Calculations on a surface Hf atom (bonded to 6 O, and to Cl of the adsorbate; 1.3 Å below the adsorbate-free surface's top heavy atom; one of 3 alike) beside the adsorbed product of the step TiCl3* → TiCl2* + Cl* (earlier: TiCl4 dissociates at its bond to Cl) on bare m-HfO2(-111) surface (coverage 0.76 per nm²) with r²SCAN on r²SCAN+rVV10 geometries (remark: the product may have lower forms) yield a Hf Bader charge (ground state) of 2.62 e, a Bader charge of Hf with the core hole (hole charge included) of 2.74 e and a full span of initial-state Hf 4f7/2 XPS shifts within the set of like atoms (highest − lowest) of 0.35 eV.